Simulation summary

[r2SCAN] V5Al2H2 in C2/m: electrons per atom (filled shells, V 3d) = 4.0, band centre from the Fermi level (filled shells, V 3d) = -1.55 eV, electrons per atom (filled shells, Al 3p) = 2.5, band centre from the Fermi level (filled shells, Al 3p) = -2.84 eV, electrons per atom (filled shells, H 1s) = 1.2, band centre from the Fermi level (filled shells, H 1s) = -7.13 eV
[r2SCAN] Ba2Pd6AlP in R-3m, No. 166: electrons per atom (filled shells, P 3p) = 3.9, band centre from the Fermi level (filled shells, P 3p) = -3.79 eV
[r2SCAN] Y3Ga9Al2 in Immm: electrons per atom (filled shells, Al 3p) = 2.0, band centre from the Fermi level (filled shells, Al 3p) = -4.52 eV
[r2SCAN] Ti2W3As4 in Cm, No. 8: electrons per atom (filled shells, Ti 3d) = 3.0, band centre from the Fermi level (filled shells, Ti 3d) = -2.06 eV, electrons per atom (filled shells, W 5d) = 5.2, band centre from the Fermi level (filled shells, W 5d) = -2.94 eV, electrons per atom (filled shells, As 4s) = 1.6, band centre from the Fermi level (filled shells, As 4s) = -11.83 eV
[r2SCAN] Mn2P in Pnma, No. 62: electrons per atom (filled shells, Mn 3d) = 5.9, band centre from the Fermi level (filled shells, Mn 3d) = -2.49 eV, electrons per atom (filled shells, P 3p) = 3.8, band centre from the Fermi level (filled shells, P 3p) = -5.46 eV
[r²SCAN+rVV10] HAsTeO5 in P21/c, No. 14: electrons per atom (filled shells, H 1s) = 0.3, band centre from the valence band top (filled shells, H 1s) = -7.15 eV, electrons per atom (filled shells, As 4s) = 0.5, band centre from the valence band top (filled shells, As 4s) = -9.29 eV, electrons per atom (filled shells, As 4p) = 1.2, band centre from the valence band top (filled shells, As 4p) = -5.28 eV
[r2SCAN] Sr2LaSi6 in P6/mmm, No. 191: electrons per atom (filled shells, La 5d) = 2.4, band centre from the Fermi level (filled shells, La 5d) = -2.29 eV, electrons per atom (filled shells, La 4f) = 0.2, band centre from the Fermi level (filled shells, La 4f) = -1.24 eV, electrons per atom (filled shells, Si 3p) = 3.1, band centre from the Fermi level (filled shells, Si 3p) = -3.78 eV
[r²SCAN+rVV10] C8H9F8N4NiSb in P4/nmm: electrons per atom (filled shells, C 2p) = 2.4, band centre from the valence band top (filled shells, C 2p) = -5.44 eV, electrons per atom (filled shells, N 2p) = 3.2, band centre from the valence band top (filled shells, N 2p) = -5.00 eV, electrons per atom (filled shells, H 1s) = 0.6, band centre from the valence band top (filled shells, H 1s) = -6.49 eV